DFT results

Calculations on a near-interface V_O–H complex for Hf₀.₅Zr₀.₅O₂/SiO₂ on Si(001) (0.1 Å into the amorphous Hf0.5Zr0.5O2 from interface 2, the first interface of SiO2 with Hf0.5Zr0.5O2) with DFT-HSE06 (remark: one site in one model; the defect moves or rebonds away from this site; includes a wider rearrangement of the stack; not checked against measurements) yield an Eb(H) at constant q = +1 (vs. free H atom, Eb > 0 means bound) of 2.13 eV.
Calculations on N_O with added H near the a-Al₂O₃/a-InGaZnO₄ interface (0.2 Å into the amorphous InGaZnO4 from interface 1) with DFT-HSE06 (remark: one site in one model; not checked against measurements) yield an Eb(H) at constant q = 0 (vs. free H atom, Eb > 0 means bound) of 4.43 eV and an energy required to remove the H atom to a free atom, with the Fermi level at the CBM of amorphous InGaZnO₄ of 4.01 eV.
With HISS, we obtain for an N vacancy with added H near the interface of Si3N4 on Si(001) (0.3 Å into the amorphous Si3N4 from interface 1) (remark: one site in one model; the defect moves or rebonds away from this site; includes a wider rearrangement of the stack; not checked against measurements) an Eb(H) at constant q = +1 (vs. free H atom, Eb > 0 means bound) of 1.38 eV.
With DFT-HSE06, we obtain for N on O's site with added H near the interface of amorphous Al2O3 on amorphous InGaZn4O7 (6.4 Å into the amorphous InGaZn4O7 from interface 1) (remark: one site in one model; includes a wider rearrangement of the stack; not checked against measurements) an Eb(H) at constant q = +4 (vs. free H atom, Eb > 0 means bound) of 3.65 eV and an Eb(H) at constant q = +3 (vs. free H atom, Eb > 0 means bound) of 3.97 eV.
With DFT-r2SCAN, we obtain for a Si dangling bond (backed by two Si and one O) with added H near the interface of HfSiO4 on Si(001) (0.7 Å into the Si from interface 1, the upper (001) face of Si against HfSiO4) (remark: one site in one model; a lower structure may be missing; the same calculation in HSE06 missed its lab check) an Eb(H) at constant q = 0 (vs. free H atom, Eb > 0 means bound) of 3.57 eV, a BE relative to gas-phase atomic H (EF − EV = 0 in Si, positive = favorable binding) of 3.52 eV, a binding energy Eb with respect to a free H atom (EF at Si mid-gap, Eb > 0 if bound) of 3.57 eV and a dissociation energy to release a free H atom with the Fermi level at the CBM of Si (positive if bound) of 3.57 eV.
Calculations on an O vacancy with added H near the interface of amorphous HfO2 on amorphous SiO2 (2.0 Å into the amorphous HfO2 from interface 1) with DFT-r2SCAN (remark: one site in one model; the defect moves or rebonds away from this site; a lower structure may be missing; the passivant doesn't stay bonded at the defect; a nearby site is lower; a lower state of another sort isn't counted; includes a wider rearrangement of the stack; not checked against measurements) yield a binding energy of H relative to a free H atom (positive if bound), Fermi level at the VBM of amorphous HfO₂ of 3.75 eV.
With HISS, we obtain for Sn_Ga with added H near the a-HfO₂/a-InGaZnO₄ interface (2.4 Å into the amorphous InGaZnO4 from interface 2) (remark: one site in one model; not checked against measurements) a binding energy of H relative to a free H atom (positive if bound), Fermi level at the VBM of amorphous InGaZnO₄ of 5.92 eV, a binding energy of H relative to a free H atom (positive if bound), Fermi level at midgap of amorphous InGaZnO₄ of 4.15 eV and an energy required to remove the H atom to a free atom, with the Fermi level at the CBM of amorphous InGaZnO₄ of 2.37 eV.